Computed values

| crystal | symmetry | case | theory | remark | result |
|---|---|---|---|---|---|
| cubic Cs₂AgFeCl₆ | - | (110) surface, film thickness 7.1 Å | HSE06 | not the ground state | average distance from each atom to its closest neighbor 2.665 Å; extent of the slab's atomic coordinates along the surface normal 6.922 Å; shortest interatomic distance 2.244 Å |
| MgCd₃Te₄ | Pm3̄m | - | r²SCAN | - | density ρ 6.509 g/cm3; average distance from each atom to its closest neighbor 3.030 Å; lattice parameter a 6.059 Å; mean interatomic distance between cadmium and its 6 nearest neighbouring atoms 3.030 Å; mean interatomic distance between magnesium and its 6 nearest neighbouring atoms 3.030 Å |
| LaNi₄Si | Cmmm | substitutional hafnium impurity at the lanthanum site (Hf_La), 1 of 6 replaced | PBEsol | - | DOS near EF (about ±0.4 eV) 0.625 states/eV per atom |
| C14 Laves phase KAg₂ | - | (101̄0) surface, film thickness 5.0 Å | LDA | doubtful | DOS near EF (about ±0.2 eV) 0.317 states/eV per atom |
| Y₂PtSi₃ | Fmmm | neutral platinum-site vacancy (V_Pt), 24-site supercell | HSEsol+SOC | - | DOS near EF (about ±0.4 eV) 0.307 states/eV per atom |
| Sr2CdAs2 | Cmc21 | (100) surface, 8.8 Å film | HLE16 | - | ionization energy 4.25 eV |
| Ti₄FeCoIn₂ | P1̄ | - | HSE06 | doubtful: it includes the strain energy of another functional's geometry | formation energy per atom -0.04 eV per atom |
| AlSnS₂ | I4/mcm | (100) surface, film thickness 7.8 Å | LDA | - | DOS near EF (about ±0.2 eV) 0.330 states/eV per atom |
| Mg₃HfTi₂N₆ | C2/m | neutral magnesium-site vacancy (V_Mg) (site 1 of 2), 48-atom simulation cell, with respect to the elemental phases | PBEsol | - | E_form 5.26 eV |
| Sn₆Ge₇Si₃ | Pm | neutral antisite germanium on the silicon sublattice (Ge_Si) (site 2 of 3), 32-atom simulation cell, with respect to the elemental phases | HSE06 | doubtful: it includes the strain energy of another functional's geometry | E_form -0.14 eV |
| In₂Al₅Sb₇ | I4̄m2 | neutral antimony-site vacancy (V_Sb) (site 4 of 4), 28-site supercell | HSE06 | - | theoretical E_gap (HOMO-LUMO) 0.000 eV |
| Ba₂As | I4/mmm | substitutional tin impurity at the arsenic site (Sn_As), 1 of 10 replaced | r²SCAN | - | ΔE_sub 1.19 eV |